compound; system; method; N↑ − N↓ in the atom's Voronoi cell [electrons]
diamond cubic Si; iron–gallium defect pair (Fe_i–Ga_Si), charge 0, spin 3/2, about C3v symmetry, nucleus: Si with 3 Si at 2.35 to 2.39 Å, 1 Ga at 2.44 Å and 1 Fe at 2.69 Å, 2.69 Å from the atom with the most spin, mean of 3 alike; r2SCAN on HSE06 geometries; 0.028